Calculated properties

| compound | theory | remark | result |
|---|---|---|---|
| AlAs1−xPx (x = 0.5625)/GaAs1−xPx (x = 0.4375) heterostructure, (001) orientation, at the in-plane lattice constant of GaAs0.9375Sb0.0625 | HSE06 + spin-orbit coupling | - | band offset CBM(GaAs0.5625P0.4375) − CBM(AlAs0.4375P0.5625) 0.375 eV; band offset VBM(AlAs0.4375P0.5625) − VBM(GaAs0.5625P0.4375) -0.636 eV; computed band gap of AlAs0.4375P0.5625 1.85 eV; computed band gap of GaAs0.5625P0.4375 1.59 eV |
| Al0.8125Ga0.1875As0.5P0.5/In0.125Al0.1875Ga0.6875As on GaAs(001) | HSE06 + spin-orbit coupling | - | band offset CBM(In0.125Al0.1875Ga0.6875As) − CBM(Al0.8125Ga0.1875As0.5P0.5) 0.0749 eV; band offset VBM(Al0.8125Ga0.1875As0.5P0.5) − VBM(In0.125Al0.1875Ga0.6875As) -0.599 eV; computed band gap of Al0.8125Ga0.1875As0.5P0.5 1.91 eV; computed band gap of In0.125Al0.1875Ga0.6875As 1.38 eV |
| In0.5625Ga0.4375As0.8125Sb0.1875/AlxGa1−xSb (x = 0.375) heterostructure, (001) orientation, at the in-plane lattice constant of GaSb | HSE06 + spin-orbit coupling | - | band offset CBM(Al0.375Ga0.625Sb) − CBM(In0.5625Ga0.4375As0.8125Sb0.1875) 1.12 eV; band offset VBM(In0.5625Ga0.4375As0.8125Sb0.1875) − VBM(Al0.375Ga0.625Sb) -0.192 eV; computed band gap of In0.5625Ga0.4375As0.8125Sb0.1875 0.129 eV; computed band gap of Al0.375Ga0.625Sb 1.06 eV |
| GaAs0.75Sb0.25/GaAs on GaAs0.75Sb0.25(001) | HSE06 + spin-orbit coupling | - | band offset CBM(GaAs) − CBM(GaAs0.75Sb0.25) -0.0286 eV; band offset VBM(GaAs0.75Sb0.25) − VBM(GaAs) 0.177 eV; computed band gap of GaAs0.75Sb0.25 0.863 eV; computed band gap of GaAs 1.01 eV |
| Al0.75Ga0.25As0.9375P0.0625/aluminum arsenide heterostructure, (001) orientation, at the in-plane lattice constant of GaAs | HSE06 + spin-orbit coupling | - | band offset CBM(AlAs) − CBM(Al0.75Ga0.25As0.9375P0.0625) -0.117 eV; band offset VBM(Al0.75Ga0.25As0.9375P0.0625) − VBM(AlAs) 0.119 eV; computed band gap of Al0.75Ga0.25As0.9375P0.0625 1.97 eV; computed band gap of AlAs 1.97 eV |
| InAs1−xPx (x = 0.25)/indium arsenide heterostructure, (001) orientation, at the in-plane lattice constant of GaSb | HSE06 + spin-orbit coupling | - | band offset CBM(InAs) − CBM(InAs0.75P0.25) -0.120 eV; band offset VBM(InAs0.75P0.25) − VBM(InAs) -0.0524 eV; computed band gap of InAs0.75P0.25 0.435 eV; computed band gap of InAs 0.263 eV |
| In0.3125Al0.375Ga0.3125As/In0.25Al0.75As0.8125P0.1875 heterostructure, (001) orientation, at the in-plane lattice constant of InP | HSE06 + spin-orbit coupling | - | band offset CBM(In0.25Al0.75As0.8125P0.1875) − CBM(In0.3125Al0.375Ga0.3125As) 0.293 eV; band offset VBM(In0.3125Al0.375Ga0.3125As) − VBM(In0.25Al0.75As0.8125P0.1875) 0.224 eV; computed band gap of In0.3125Al0.375Ga0.3125As 1.18 eV; computed band gap of In0.25Al0.75As0.8125P0.1875 1.70 eV |
| potassium tantalate/KNbxSb1−xO3 (x = 0.75) heterostructure, (001) orientation, at the in-plane lattice constant of KNb0.75Sb0.25O3 | a dielectric-dependent hybrid + spin-orbit coupling | this method failed a lab check: barrier for electrons | band offset CBM(KNb0.75Sb0.25O3) − CBM(KTaO3) -0.576 eV |
| indium arsenide/InxAl1−xAs (x = 0.6875) heterostructure, (001) orientation, at the in-plane lattice constant of In0.625Al0.375As | HSE06 + spin-orbit coupling | - | band offset CBM(In0.6875Al0.3125As) − CBM(InAs) 0.429 eV; band offset VBM(InAs) − VBM(In0.6875Al0.3125As) 0.242 eV; computed band gap of InAs 0.319 eV; computed band gap of In0.6875Al0.3125As 0.990 eV |
| InxGa1−xP (x = 0.5625)/Al0.3125Ga0.6875As0.625P0.375 heterostructure, (110) orientation, at the in-plane lattice constant of GaP0.8125Sb0.1875 | HSE06 + spin-orbit coupling | - | band offset CBM(Al0.3125Ga0.6875As0.625P0.375) − CBM(In0.5625Ga0.4375P) 0.187 eV; band offset VBM(In0.5625Ga0.4375P) − VBM(Al0.3125Ga0.6875As0.625P0.375) -0.00919 eV; computed band gap of In0.5625Ga0.4375P 1.80 eV; computed band gap of Al0.3125Ga0.6875As0.625P0.375 1.98 eV |
| Zn0.25Cd0.75S0.5Te0.5/AlAs0.3125Sb0.6875 on InAs(110) | HSE06 + spin-orbit coupling | this method failed a lab check: barrier for electrons | band offset CBM(AlAs0.3125Sb0.6875) − CBM(Zn0.25Cd0.75S0.5Te0.5) 0.809 eV |
| InAs0.9375Sb0.0625/GaAs0.0625Sb0.9375 on InAs(001) | HSE06 + spin-orbit coupling | - | band offset CBM(GaAs0.0625Sb0.9375) − CBM(InAs0.9375Sb0.0625) 0.801 eV; band offset VBM(InAs0.9375Sb0.0625) − VBM(GaAs0.0625Sb0.9375) -0.465 eV; computed band gap of InAs0.9375Sb0.0625 0.212 eV; computed band gap of GaAs0.0625Sb0.9375 0.548 eV |
| ZnxCd1−xSe (x = 0.1875)/ZnxCd1−xSe (x = 0.5) heterostructure, (001) orientation, at the in-plane lattice constant of Zn0.125Cd0.875Se | HSE06 + spin-orbit coupling | - | band offset CBM(Zn0.5Cd0.5Se) − CBM(Zn0.1875Cd0.8125Se) 0.200 eV; band offset VBM(Zn0.1875Cd0.8125Se) − VBM(Zn0.5Cd0.5Se) -0.0873 eV; computed band gap of Zn0.1875Cd0.8125Se 1.48 eV; computed band gap of Zn0.5Cd0.5Se 1.59 eV |
| Si0.96875Sn0.03125/Si0.65625Ge0.34375 on Si0.5Ge0.5(110) | HSE06 + spin-orbit coupling | - | band offset CBM(Si0.65625Ge0.34375) − CBM(Si0.96875Sn0.03125) 0.173 eV; band offset VBM(Si0.96875Sn0.03125) − VBM(Si0.65625Ge0.34375) -0.134 eV; computed band gap of Si0.96875Sn0.03125 0.963 eV; computed band gap of Si0.65625Ge0.34375 1.00 eV |
| ZnxCd1−xSe (x = 0.125)/Cd0.375Mg0.625Se0.875Te0.125 heterostructure, (001) orientation, at the in-plane lattice constant of Zn0.25Cd0.75Se | HSE06 + spin-orbit coupling | - | band offset CBM(Cd0.375Mg0.625Se0.875Te0.125) − CBM(Zn0.125Cd0.875Se) 0.696 eV; band offset VBM(Zn0.125Cd0.875Se) − VBM(Cd0.375Mg0.625Se0.875Te0.125) 0.0951 eV; computed band gap of Zn0.125Cd0.875Se 1.44 eV; computed band gap of Cd0.375Mg0.625Se0.875Te0.125 2.23 eV |
| Si1−xGex (x = 0.15625)/Si1−xGex (x = 0.5) heterostructure, (001) orientation, at the in-plane lattice constant of Si0.5Ge0.5 | HSE06 + spin-orbit coupling | - | band offset CBM(Si0.5Ge0.5) − CBM(Si0.84375Ge0.15625) 0.312 eV; band offset VBM(Si0.84375Ge0.15625) − VBM(Si0.5Ge0.5) -0.192 eV; computed band gap of Si0.84375Ge0.15625 0.849 eV; computed band gap of Si0.5Ge0.5 0.968 eV |